Simulation summary

According to HSE06 on r2SCAN geometries, Si₃Ge in the P-4m2 structure with 6.25% substitution of Ge by Ga (7.5×10²⁰ cm⁻³) (neutral dopants arranged periodically in an ordered alloy, fixed undoped r2SCAN cell, without spin-orbit interaction) (remark: this method missed its lab check) has an optical hole mass with E_F shifted rigidly in the undoped host bands to give the same hole count of 0.348 m_0 and an unscreened ħω_p (undoped host, rigid bands, same hole concentration) of 1.73 eV.
At the LAK on r2SCAN geometries level, a 3C-SiC crystal (F-43m) with 1.8×10²¹ phosphorus atoms per cubic centimeter incorporated on 3.7% of its silicon sites (regularly spaced neutral dopants, constrained to the pristine r2SCAN cell, no SO coupling) (remark: the same calculation in HSE06 missed its lab check) shows an optical effective mass of the undoped host in the rigid-band approximation at the same electron concentration of 0.388 m_0 and an unscreened intraband plasma energy ħω_p of the dopant-free host with the Fermi level rigidly shifted to the same electron density of 2.52 eV.
At the TASK on r2SCAN+rVV10 geometries level, 2H-MoSe2 (P63/mmc) with As on 1.56% of the Se sites (5.0×10²⁰ cm⁻³) (bulk layered crystal, periodic array of neutral dopants, at the undoped r2SCAN+rVV10 lattice, no spin-orbit coupling) (remark: the same calculation in HSE06 missed its lab check; the sampled k-points may miss some valleys) shows a hole effective mass from the plasma frequency (undoped host in jellium, same p) of 0.950 m_0 and an unscreened intraband plasma energy ħω_p of the undoped host cell charged with an equal number of holes in jellium of 0.856 eV.
According to HSE06 on r2SCAN geometries, SiGe (F-43m) with P on 6.25% of the Ge sites (1.5×10²¹ cm⁻³) (ordered alloy, periodic array of neutral dopants, at the undoped r2SCAN lattice, no spin-orbit coupling) (remark: this method missed its lab check) has an optical effective mass of the undoped host in the rigid-band approximation at the same electron concentration of 0.380 m_0 and an unscreened intraband plasma energy ħω_p of the dopant-free host with the Fermi level rigidly shifted to the same electron density of 2.31 eV.
At the TASK on r2SCAN+rVV10 geometries level, hexagonal MoSe₂ (2H, P63/mmc) with 6.25% As occupancy of the Se site (2.0×10²¹ As atoms/cm³) (bulk layered host at its undoped r2SCAN+rVV10 lattice constants, regularly spaced neutral dopants, without spin-orbit effects) (remark: the same calculation in HSE06 missed its lab check; the sampled k-points may miss some valleys) shows a hole effective mass from the plasma frequency (undoped host in jellium, same p) of 1.03 m_0 and an unscreened intraband plasma energy ħω_p of the undoped host cell charged with an equal number of holes in jellium of 1.64 eV.
According to r2SCAN on r2SCAN+rVV10 geometries, 2H-WSe2 (P63/mmc) with Ta on 12.5% of the W sites (2.0×10²¹ cm⁻³) (bulk layered crystal, periodic array of neutral dopants, at the undoped r2SCAN+rVV10 lattice, no spin-orbit coupling) (remark: the same calculation in HSE06 missed its lab check; the sampled k-points may miss some valleys) has a hole effective mass from the plasma frequency (undoped host in jellium, same p) of 0.911 m_0 and an unscreened intraband plasma energy ħω_p of the undoped host cell charged with an equal number of holes in jellium of 1.75 eV.
At the r2SCAN on r2SCAN+rVV10 geometries level, As-doped 2H-MoS₂ (P63/mmc) with 2.08% of S sites substituted (7.7×10²⁰ cm⁻³) (bulk layered host at its undoped r2SCAN+rVV10 lattice constants, regularly spaced neutral dopants, without spin-orbit effects) (remark: the same calculation in HSE06 missed its lab check) shows an optical hole mass with E_F shifted rigidly in the undoped host bands to give the same hole count of 0.858 m_0 and an unscreened ħω_p (undoped host, rigid bands, same hole concentration) of 1.11 eV.
According to HSE06 on r2SCAN geometries, Si₃Ge in the P-4m2 structure with 2.08% substitution of Si by Bi (7.5×10²⁰ cm⁻³) (ordered alloy, periodic array of neutral dopants, site beside 2 Si and 2 Ge, at the undoped r2SCAN lattice, site symmetry mm2, no spin-orbit coupling) (remark: this method missed its lab check; another form is close in energy, and other methods may prefer it) has an optical effective mass of the undoped host in the rigid-band approximation at the same electron concentration of 0.433 m_0 and an unscreened intraband plasma energy ħω_p of the dopant-free host with the Fermi level rigidly shifted to the same electron density of 1.55 eV.
At the TASK on r2SCAN+rVV10 geometries level, Nb-doped 2H-MoSe₂ (P63/mmc) with 4.17% of Mo sites substituted (6.7×10²⁰ cm⁻³) (bulk layered host at its undoped r2SCAN+rVV10 lattice constants, regularly spaced neutral dopants, without spin-orbit effects) (remark: the same calculation in HSE06 missed its lab check) shows an optical hole mass with E_F shifted rigidly in the undoped host bands to give the same hole count of 0.949 m_0 and an unscreened ħω_p (undoped host, rigid bands, same hole concentration) of 0.989 eV.
At the LAK on r2SCAN geometries level, Si₃Ge in the P-4m2 structure with 2.08% substitution of Ge by Bi (2.5×10²⁰ cm⁻³) (neutral dopants arranged periodically in an ordered alloy, fixed undoped r2SCAN cell, without spin-orbit interaction) (remark: the same calculation in HSE06 missed its lab check) shows an optical effective mass of the undoped host in the rigid-band approximation at the same electron concentration of 0.450 m_0 and an unscreened intraband plasma energy ħω_p of the dopant-free host with the Fermi level rigidly shifted to the same electron density of 0.877 eV.
At the r²SCAN level, 4H-SiC (P63mc) with P on 6.25% of the Si sites (3.0×10²¹ cm⁻³) (periodic array of neutral dopants, site beside 4 C (quasi-cubic), at the undoped r2SCAN lattice, site symmetry 3m, no spin-orbit coupling) (remark: the same calculation in HSE06 missed its lab check; another form is close in energy, and other methods may prefer it) shows an optical effective mass of the undoped host in the rigid-band approximation at the same electron concentration of 0.509 m_0 and an unscreened intraband plasma energy ħω_p of the dopant-free host with the Fermi level rigidly shifted to the same electron density of 2.86 eV.
At the LAK on r2SCAN+rVV10 geometries level, 2H-WS2 (P63/mmc) with V on 12.5% of the W sites (2.3×10²¹ cm⁻³) (bulk layered crystal, periodic array of neutral dopants, at the undoped r2SCAN+rVV10 lattice, no spin-orbit coupling) (remark: the same calculation in HSE06 missed its lab check) shows an optical hole mass with E_F shifted rigidly in the undoped host bands to give the same hole count of 0.848 m_0 and an unscreened ħω_p (undoped host, rigid bands, same hole concentration) of 1.93 eV.
At the r²SCAN level, Te-doped Si (Fd-3m, 3.9×10²⁰ cm⁻³, 0.781 at.% substitutional Te) (regularly spaced neutral dopants, constrained to the pristine r2SCAN cell, no SO coupling) (remark: the same calculation in HSE06 missed its lab check) shows an optical effective mass of the undoped host in the rigid-band approximation at the same electron concentration of 0.362 m_0 and an unscreened intraband plasma energy ħω_p of the dopant-free host with the Fermi level rigidly shifted to the same electron density of 1.72 eV.
According to r2SCAN on r2SCAN+rVV10 geometries, hexagonal MoS₂ (2H, P63/mmc) with 12.5% Re occupancy of the Mo site (2.3×10²¹ Re atoms/cm³) (bulk layered host at its undoped r2SCAN+rVV10 lattice constants, regularly spaced neutral dopants, without spin-orbit effects) (remark: the same calculation in HSE06 missed its lab check) has an optical effective mass of the undoped host in the rigid-band approximation at the same electron concentration of 0.809 m_0 and an unscreened intraband plasma energy ħω_p of the dopant-free host with the Fermi level rigidly shifted to the same electron density of 1.98 eV.
According to TASK on r2SCAN geometries, a 3C-SiC crystal (F-43m) with 3.0×10²¹ arsenic atoms per cubic centimeter incorporated on 6.25% of its carbon sites (regularly spaced neutral dopants, constrained to the pristine r2SCAN cell, no SO coupling) (remark: the same calculation in HSE06 missed its lab check) has an optical effective mass of the undoped host in the rigid-band approximation at the same electron concentration of 0.385 m_0 and an unscreened intraband plasma energy ħω_p of the dopant-free host with the Fermi level rigidly shifted to the same electron density of 3.29 eV.
According to HSE06 on r2SCAN geometries, a 3C-SiC crystal (F-43m) with 1.5×10²¹ boron atoms per cubic centimeter incorporated on 3.12% of its silicon sites (regularly spaced neutral dopants, constrained to the pristine r2SCAN cell, no SO coupling) (remark: this method missed its lab check) has an optical hole mass with E_F shifted rigidly in the undoped host bands to give the same hole count of 0.686 m_0 and an unscreened ħω_p (undoped host, rigid bands, same hole concentration) of 1.74 eV.